VBaN2 in P4/nmm, no. 129; MS1; DOS within ~0.2 eV of E_F 0.635 states/eV per atom
MgLuNO in P4/mmm, no. 123, +3% biaxial strain in (110), no Poisson relaxation; DFT (r2SCAN); E_strained − E_unstrained 26.53 meV/atom; direction-averaged in-plane stress σ_ip (positive for tension) 10.97 GPa
Ca3SbBr3 in Pm-3m; DFT (r2SCAN); density ρ 3.507 g/cc; mean distance to the closest neighbouring atom 3.055 Å; a-axis length 6.110 Å; average Sb-site bond length (6 nearest neighbors) 3.055 Å
BaSbAsO6 in P312, at 4 GPa; DFT (LDA) (remark: without LO-TO splitting); highest-frequency Γ mode without LO–TO splitting 709 cm-1
Hf3SiO8 in P-43m, no. 215; DFT (r2SCAN); density ρ 9.194 g/cc; mean distance to the closest neighbouring atom 1.896 Å; a-axis length 4.999 Å; average Si-site bond length (4 nearest neighbors) 1.671 Å
BiZn4CsAs2 in P4/mmm, no. 123; revTPSS; DOS within ~0.2 eV of E_F 0.115 states/eV per atom
Au3Sr2Si in R-3m, no. 166; PET-OMat-S (machine-learned potential); lowest optical phonon frequency at Γ (imaginary shown as negative) -27.42 cm-1
wurtzite aluminum arsenide, -1.2% [0001] uniaxial strain; PBEsol on HSE06 bands with spin–orbit coupling (remark: doubtful); μ_p (∥ stress, 300 K) 164.4 cm²/Vs; 300 K mobility of holes averaged over directions perpendicular to the stress 177.1 cm²/Vs; vs measured: unstrained AlAs (F-43m): hole mobility = 100 cm²/(V s) (approximate)